1. otherwise hydrogen-terminated Si(110) surface, reaction Cl* + H* → HCl(g) (recombinative desorption) at two bonded surface atoms (Si-Cl and Si-H), in-plane supercell area 1.25 nm²: HSE06-D3(BJ)//r2SCAN+rVV10 with a CCSD(T) cluster correction (remark: r2SCAN+rVV10 missed its lab check on barriers) activation energy E_a 2.89 eV, reverse barrier from the adsorbed products 0.05 eV, overall activation energy, largest rise from any state to a later one, with desorption included 3.07 eV
2. a-SiO₂ surface with OH coverage of 4.1 nm⁻², etch step (*O)2Si(OH)2 + H2O(g) → (*O)Si(OH)3 + *OH (H2O breaking the Si-O back bond; once the site has reacted with 1 H2O), initial d(Si-O) = 1.62, 1.63, 1.63, 1.64 Å at the reacting Si, 1.63 Å bond broken, cell area 1.45 nm²: HSE06-D3(BJ)//r2SCAN+rVV10 with a CCSD(T) cluster correction (remark: r2SCAN+rVV10 missed its lab check on barriers; a higher saddle may lie on the way; one patch of a glass that a learned potential made; one site of one small amorphous model; the surface is metastable, as it has a lower form) forward barrier from the adsorbed state 1.94 eV, relative TS energy (separated reactants = 0) 1.23 eV, reverse barrier 1.61 eV
3. otherwise H-saturated Si(001)(2×1), reaction Si3H8(g) → Si2H5* + SiH3* (dissociative adsorption) at the two atoms of one dimer (bare Ge and bare Ge), in-plane supercell area 2.36 nm²: r2SCAN+rVV10 (remark: this method missed its lab check on barriers) E_a (relative to the adsorbed state) 0.40 eV, saddle-point energy relative to the separated reactants -0.16 eV, reverse barrier 2.15 eV, max(E_j − E_i) over all states i and later states j of the reaction path 0.40 eV
4. bare Ru(0001), reaction TiCl4 → TiCl3* + Cl* at a full inhibitor layer of acetic acid (bound by AcOH → C2H3O2* + ½ H2; 7.6 per nm²), 1.57 nm² cell: rev-vdW-DF2//r2SCAN+rVV10 (remark: not checked against measurements; the adsorbed precursor is ionized, so this holds only at about one per cell; the inhibitors move aside, over an unknown barrier) activation energy E_a referenced to the adsorbed state 2.38 eV
5. amorphous Si₃N₄ surface with 4.3 NH₂ nm⁻² and 4.3 NH nm⁻², reaction NH2* + AcOH → OAc* + NH3 (AcOH = acetic acid), in-plane cell area 1.16 nm²: rev-vdW-DF2//r2SCAN+rVV10 (remark: r2SCAN+rVV10 missed its lab check on barriers; an unconfirmed saddle; its edge-sharing tetrahedra may be unusually reactive; one patch of a glass that a learned potential made; the slab has a lower form) activation energy E_a referenced to the adsorbed state 0.81 eV, E_TS − E(separated reactants) -0.13 eV